We ran DFT-PBEsol on As1 Be1 K2 P1 Rb2 in R3m and found that its electron effective mass m* is 0.27 mₑ.
We ran r2SCAN+D3(BJ) on Mg2BrI3 in Pm and found that its electron effective mass m* is 0.56 mₑ.
We ran DFT-HSE06 on Ca2 F8 Si1 in C2/m and found that its electron effective mass m* is 0.57 mₑ.
We ran HSE12s on SrSnNb2O8 in C2/m and found that its electron effective mass m* is 0.90 mₑ.
When B2 Ga1 In2 N5 in Cm is calculated with DFT-r2SCAN, the electron effective mass m* is 0.22 mₑ.
We ran DFT (LDA) on Cd1 Pb3 Se3 Te1 in R3m and found that its electron effective mass m* is 0.24 mₑ.
We ran MS1 on Mg1 Pb2 S1 Se2 in P-3m1 and found that its electron effective mass m* is 0.27 mₑ.
We ran MS2 on O6 Sb1 Sr2 Y1 in C2/m and found that its electron effective mass m* is 0.41 mₑ.
We ran DFT-HSE06 on PtSiO3 in C2/m and found that its electron effective mass m* is 1.04 mₑ.
We ran DFT-PBEsol on Ba4 Hf3 O12 Sn1 in P4/mmm and found that its electron effective mass m* is 0.58 mₑ.
When RbGeSbBr6 in P312 is calculated with DFT-PBEsol, the electron effective mass m* is 0.60 mₑ.
We ran r2SCAN+rVV10 on Ra1 S2 in C2/c (remark: doubtful) and found that its electron effective mass m* is 0.51 mₑ.
We ran DFT-PBEsol on Ge3 S4 Se4 Si1 in P1 and found that its electron effective mass m* is 0.73 mₑ.
We ran SOGGA11 on Al1 As2 Ga2 P1 in Cm (remark: doubtful) and found that its electron effective mass m* is 0.29 mₑ.
When Ag1 Au1 Ga2 Se4 in I-4 is calculated with DFT-r2SCAN (remark: doubtful: the gap is so narrow that the bands may be inverted), the electron effective mass m* is 0.04 mₑ.
We ran r2SCAN+D3(BJ) on La1 Lu1 O8 Ta2 in C2 (remark: doubtful) and found that its electron effective mass m* is 1.56 mₑ.
When Cs2 S2 Te1 in Cmc2_1 is calculated with DFT-HSE06, the electron effective mass m* is 0.56 mₑ.
We ran mTASK on O4 Sb1 V1 in I4_1/amd and found that its electron effective mass m* is 0.85 mₑ.
When Al4 As2 Ge1 Se1 in I-42m is calculated with DFT-PBEsol, the electron effective mass m* is 0.32 mₑ.
We ran SCAN+rVV10 on HgZn2S2Se in Imm2 and found that its electron effective mass m* is 0.11 mₑ.
We ran r2SCAN+D3(BJ)-ATM on Hg2 Mg3 O6 Zn1 in Pm (remark: doubtful) and found that its electron effective mass m* is 0.38 mₑ.
When ScNbO4 (scandium orthoniobate) in Pnc2 is calculated with TASK (remark: doubtful), the electron effective mass m* is 3.29 mₑ.
When As4 Si1 Sn1 Zn2 in I-42m is calculated with DFT-r2SCAN (remark: doubtful), the electron effective mass m* is 0.15 mₑ.
When RbKAu2C4 in P-4m2 is calculated with optB88-vdW, the electron effective mass m* is 0.30 mₑ.